When the tetragonal Co2Fe3Pd(110) surface [P4/mmm] (3.8 Å film) is calculated with SevenNet-0 (machine-learned potential), the surface energy is 1.64 J/m².
We ran r²SCAN+rVV10 on the monoclinic CoGe4Ir2(001) surface [C2/m] (11.1 Å film) (remark: doubtful: it includes the strain energy of another functional's geometry) and found that its surface energy is 1.69 J/m².